## orthorhombic WMn2Pt5 in Cmmm, neutral V_Mn, manganese-rich environment
DFT-r2SCAN results
ΔE_f: 2.51 eV

## tetragonal Ca10Sb2Te7 in I-4m2, neutral V_Te, tellurium-rich environment
r2SCAN+rVV10 results
ΔE_f: 4.44 eV

## cubic TlBa2NbO6 in Fm-3m, neutral V_O, oxygen-rich environment
DFT-r2SCAN results
ΔE_f: 2.52 eV

## LuGeSe3 in R-3, neutral Se vacancy, Se-rich
HSE06+D3 results
ΔE_f: 2.63 eV

## cubic KAg3Ge4Si3S12 in P-43n, neutral V_Ge, germanium-rich environment
r2SCAN+rVV10 results
ΔE_f: 2.54 eV

## ZnBe3Te4 in P3m1, neutral Zn vacancy, Zn-rich
r2SCAN+rVV10 results
ΔE_f: 1.19 eV

## rhombohedral Sr5TeSe4 in R-3m, neutral V_Se, selenium-rich environment
r2SCAN+rVV10 results
ΔE_f: 5.25 eV

## tetragonal MgAl2GeAs4 in I-42m, neutral V_Ge, germanium-rich environment
DFT-r2SCAN results
ΔE_f: 3.09 eV

## monoclinic Ca8Au3Si12 in P2, neutral V_Ca, calcium-rich environment
DFT-r2SCAN results
ΔE_f: 3.23 eV

## trigonal Na2Ra3HgAs2S2 in P-3m1, neutral V_S, sulfur-rich environment
DFT-r2SCAN results
ΔE_f: 4.78 eV

## triclinic Zr24IrO47 in P1, neutral V_O, oxygen-rich environment
DFT-PBEsol results
ΔE_f: 3.24 eV

## trigonal ZnMnTeO6 in P312, neutral V_O, oxygen-rich environment
DFT-r2SCAN results
ΔE_f: 2.87 eV

## Hf2Pt2AlSb in I-42d, neutral Pt vacancy, Pt-rich
DFT-r2SCAN results
ΔE_f: 4.18 eV

## triclinic Li4Ag5CuCd4In10S24 in P1, neutral V_Ag, silver-rich environment
r2SCAN+rVV10 results
ΔE_f: 1.06 eV

## orthorhombic FeCo2Pd3 in Cmmm, neutral V_Fe, iron-rich environment
DFT-r2SCAN results
ΔE_f: 1.35 eV

## rhombohedral Mg2RuZn3 in R-3m, neutral V_Zn, zinc-rich environment
DFT-r2SCAN results
ΔE_f: 1.63 eV

## orthorhombic CaHf2N3 in Fddd, neutral V_N, nitrogen-rich environment
DFT-r2SCAN results
ΔE_f: 4.49 eV

## tetragonal NbSiO4 in I4_1/amd, neutral V_O, oxygen-rich environment
DFT-r2SCAN results
ΔE_f: 5.54 eV

## BeWO4 in F-43m, neutral W vacancy, W-rich
DFT-r2SCAN results
ΔE_f: 13.87 eV

## rhombohedral lanthanum aluminum oxide in R-3c, neutral V_O, oxygen-rich environment
DFT-PBEsol results
ΔE_f: 6.27 eV

## tetragonal Ga2Zr7N7 in P4/nmm, neutral V_Ga, gallium-rich environment
DFT-r2SCAN results
ΔE_f: -0.21 eV

## TiSiN2 in Pmma, neutral N vacancy, N-rich
DFT-r2SCAN results
ΔE_f: 1.88 eV

## tetragonal ScGeSe in P4/nmm, neutral V_Sc, scandium-rich environment
DFT-r2SCAN results
ΔE_f: 5.23 eV

## rhombohedral Mo6Ru3PtN2 in R32, neutral V_N, nitrogen-rich environment
DFT-r2SCAN results
ΔE_f: 1.97 eV

## Bi6IrO12 in R-3, neutral O vacancy, O-rich
DFT-r2SCAN results
ΔE_f: 1.79 eV

## orthorhombic NaCu2Ta4O12 in Pmmn, neutral V_O, oxygen-rich environment
DFT-r2SCAN results
ΔE_f: 3.96 eV

## monoclinic Cd5ZnO6 in C2/m, neutral V_Cd, cadmium-rich environment
DFT-r2SCAN results
ΔE_f: 4.01 eV

## tetragonal Sr3Ge4Se in I4/mcm, neutral V_Se, selenium-rich environment
DFT-r2SCAN results
ΔE_f: 4.50 eV

## triclinic ZnIn6Al2SnN10 in P1, neutral V_N, nitrogen-rich environment
DFT-r2SCAN results
ΔE_f: 0.33 eV

## tetragonal Ba5Sb2O2 in P4/mmm, neutral V_Ba, barium-rich environment
r2SCAN+rVV10 results
ΔE_f: 3.39 eV

## cubic CuIn5Se4S4 in F-43m, neutral V_In, indium-rich environment
r2SCAN+rVV10 results
ΔE_f: 2.95 eV

## A15 Nb3Pt, neutral V_Nb, niobium-rich environment
DFT-r2SCAN results
ΔE_f: 2.31 eV